DFT results

According to HSE06, orthorhombic Ba3 Cd1 O4 (Cmmm) has a calculated E<sub>g</sub>^dir of 3.034 eV.
According to r2SCAN, tetragonal Al2 Cu1 P1 Se2 (I-4m2) has an E<sub>f</sub> of -0.7 eV atom⁻¹.
At the HSE06 level, monoclinic ordered Mg<sub>0.6</sub>Zn<sub>0.4</sub>O (C2/m) (-1.5% biaxial strain parallel to (010)) shows a calculated E<sub>g</sub>^dir of 5.077 eV, an E<sub>strained</sub> − E<sub>unstrained</sub> of 5.117 meV atom⁻¹ and an average of the two in-plane principal stresses (tension taken as positive) of -5.876 GPa.
According to PBEsol, hexagonal Cd6 S5 Se1 (P-62m) has a wavenumber of the lowest-lying optical phonon at the Brillouin zone centre (negative if imaginary) of 54.97 cm-1.
At the PBEsol level, hexagonal Mn3 N1 (P6<sub>3</sub>22) (remark: not the ground state) shows an average DOS within approximately ±0.2 eV of the Fermi level of 1.260 states/eV per atom, a spin polarisation near the Fermi level of 17.88 % and a largest on-site spin moment of 0.774 μB.
According to PBEsol, monoclinic molybdenum diphosphide (MoP<sub>2</sub>) (C2/m) (-1.5% biaxial strain parallel to (001)) has a wavenumber of the lowest-lying optical phonon at the Brillouin zone centre (negative if imaginary) of 192.8 cm-1.
At the r2SCAN+SOC level, trigonal S3 Se3 Ti1 V2 (P3m1) shows a net magnetic moment μ of 0.2 μB/atom.
According to PET-OMAD-S (machine-learned potential), CuInTe2 (I-42d) (-3% uniaxial strain along [100]) (remark: without LO-TO splitting) has a highest optical phonon frequency at Γ of 186 cm-1.
At the r2SCAN level, NaMgAu2In2 (P-3m1) shows an average DOS within approximately ±0.2 eV of the Fermi level of 0.276 states/eV per atom.
At the AM05 level, Ni3Sn-type Ti<sub>3</sub>In shows an average volume per atom of 17 Å3/atom.
According to PET-OMAD-S (machine-learned potential), orthorhombic Cu1 S2 Sn1 (Pmna) (remark: without LO-TO splitting) has a highest optical phonon frequency at Γ of 274 cm-1.
According to LDA, orthorhombic C3 Ti2 W2 (Imm2) (remark: doubtful: it includes the strain energy of another functional's geometry) has an E<sub>f</sub> of -0.5 eV atom⁻¹.